{"formula": "elementary step SiH3Cl* → SiH3* + Cl* on the Cp-precovered (4.0 per nm²) Si-terminated CoSi2(111) surface", "case": "in-plane cell area 1.49 nm²", "xc": "RPBE//rev-vdW-DF2", "remark": "the layer has a lower arrangement that the search missed; a structure isn't fully relaxed; a lower path, on which other bonds change too, may exist; the barrier may be too low, as DFT didn't follow the whole path; the reactant is unbound in this method, so this means little", "forward activation barrier from the adsorbed reactant [eV]": 2.08}
{"formula": "nickel", "sg": "Fm-3m", "case": "(243) face, off-cut from (111), not reconstructed", "experiment": "Ni (Fm-3m): work function 5.15 eV (clean metal electrode)", "xc": "GGA-PBEsol", "remark": "not checked against measurements", "workfunction [eV]": 4.8}
{"formula": "clean TiN(100) after replacing N with 3 Cl at 2.8 nm⁻²", "case": "recoil ejection of TiCl2 from the surface, single trajectory, E_recoil = 11.29 eV, TiCl2 with its bridging ligands kicked collectively along the outward normal, 3 Ti–N + 5 Cl–Ti bonds to the surface, Ti depth 2.69 Å below the top atom, cell area 0.71 nm², 0 K", "xc": "r²SCAN molecular dynamics", "magnetic moment enclosed by the atom-centred spheres of the TiCl2 at a simulation time of 133.52 fs [μ_B]": 1.40, "magnetic moment enclosed by the atom-centred spheres of the TiCl2 at a simulation time of 161.01 fs [μ_B]": 1.43, "magnetic moment enclosed by the atom-centred spheres of the TiCl2 at a simulation time of 191.89 fs [μ_B]": 1.39, "magnetic moment enclosed by the atom-centred spheres of the TiCl2 at a simulation time of 227.66 fs [μ_B]": 1.42, "magnetic moment enclosed by the atom-centred spheres of the TiCl2 at a simulation time of 269.77 fs [μ_B]": 1.58, "magnetic moment enclosed by the atom-centred spheres of the TiCl2 at a simulation time of 320.02 fs [μ_B]": 1.48}
{"formula": "gas-phase reaction LaCp2(SH) → LaCp2 + SH", "xc": "PBE0-D3(BJ)", "remark": "not checked against measurements", "ΔrS(298 K, 1 bar) [J/(mol K)]": 147}
{"formula": "alpha-alumina", "case": "complex of a N dopant on an O site and a Ca dopant on an Al site, charge -1, spin 1/2, about C1 symmetry, nucleus: O with 4 Al at 1.85 to 1.97 Å, 2.63 Å from the atom with the most spin", "xc": "HSE", "¹⁷O HFC principal value Aii (lowest in magnitude) [MHz]": -6.96, "¹⁷O principal hyperfine coupling constant (middle by magnitude) [MHz]": -6.98, "largest-magnitude principal value of the ¹⁷O hyperfine tensor [MHz]": -19.5, "core-polarisation term of the isotropic ¹⁷O HFCC [MHz]": 3.01}
{"formula": "MoO2Cl2 adsorbate on the clean (110) surface of copper", "case": "associative (non-dissociative) adsorption at 0.93 nm⁻²", "xc": "r²SCAN+rVV10", "remark": "partly dissociated, with a bond stretched by over 18%; at best metastable, as a reacted form is lower in r2SCAN+rVV10", "distortion energy of the surface on adsorption [eV]": 0.22, "adsorbate strain energy (distortion/interaction analysis) [eV]": 4.93, "interaction energy of the strained adsorbate and surface in the distortion/interaction analysis [eV]": -8.05, "dispersion component of the adsorption energy from the nonlocal correlation functional [eV]": -0.63, "adsorption ΔZPE [eV]": 0.00, "top harmonic vibrational wavenumber of the adsorbate [cm⁻¹]": 825}
{"formula": "(2×2)-O_fcc/Ir(111) at θ_O = 0.25", "case": "C atom (bonded to 3 H and C) of intact adsorbed (1,3-cyclohexadiene)(methylcyclopentadienyl)iridium, at a coverage of 0.98/nm²", "xc": "r²SCAN+rVV10", "remark": "partly dissociated, with a bond stretched by over 18%; a bond of the surface opens", "Δz above the uppermost heavy atom of the adsorbate-free surface [Å]": 2.5}
{"formula": "CdTe (F-43m) with Al on 6.25% of the Cd sites (9.0×10²⁰ cm⁻³)", "case": "periodic array of neutral dopants, at the undoped r2SCAN+rVV10 lattice, no spin-orbit coupling", "xc": "LAK on r²SCAN geometries", "remark": "the same calculation in HSE06 missed its lab check", "theoretical ΔEg on doping (host-like band edges) [eV]": -0.027}
{"formula": "a-Zn2SiO4", "case": "reaction Si-O + CH3OH → Si-OCH3 + H-O of one molecule with one Si-O bond, one 1.58 Å Si–O bond chosen for a low transition state, attacked Si bonded to 4 O, leaving O bonded to 1 Si and 1 Zn at 136° to the bond, in the product", "xc": "r²SCAN+rVV10", "remark": "a learned potential made the glass; other bonds change too; the attacked bond doesn't fully break", "net charge on the attacked Si by Bader partitioning [e]": 3.25, "net Bader charge on the departing O [e]": -1.39, "Bader charge on the O atom of the molecule [e]": -1.34, "QTAIM charge of the transferred H atom [e]": 0.63}
{"formula": "nickel monosilicide", "sg": "Pnma", "case": "cleavage along the (110) plane, structure of MnP type with axes ordered b < a < c, corrugated cut with 0.40 Å interdigitation of the halves, Si terminations top and bottom", "xc": "r²SCAN", "remark": "this cut was chosen for its relaxed work, and a flat one may break fewer bonds", "normal traction Tn at rigid opening δ = 1.4 Å [GPa]": 17.8, "normal traction Tn at rigid opening δ = 1.9 Å [GPa]": 9.88, "normal traction Tn at rigid opening δ = 2.6 Å [GPa]": 4.21, "normal traction Tn at rigid opening δ = 3.6 Å [GPa]": 1.32}
{"formula": "ferroelectric orthorhombic hafnium oxide", "case": "complex of a La dopant on a Hf site and a La dopant on a Hf site, charge state -1, total spin 1/2, approximate point group C1", "xc": "PBEsol on HSE06 geometries", "remark": "this charge is never the stable one; the defect's images may have set the spin's place; the electron may be partly the host's own", "total net spin on hafnium atoms [electrons]": -0.03, "total net spin on lanthanum atoms [electrons]": 0.01, "total net spin on oxygen atoms [electrons]": 1.01}
{"formula": "carbon interstitial near the heterointerface of an amorphous Al2O3 film on amorphous InGaZn4O7", "case": "a-InGaZn4O7, 1.8 Å from interface 1, bonding 3 O (charge +4) / 1 O + 2 Zn (charge 0)", "xc": "HSE", "remark": "one site in one model; one charge is only metastable; the glass itself may hold the carrier; a lower electronic state wasn't relaxed; not converged with the cell's size; its depth differs with its charge; this method missed its lab check; includes rebonding", "mass-weighted structural difference between the equilibrium geometries in charge states +2 and 0 [amu^½ Å]": 21.0}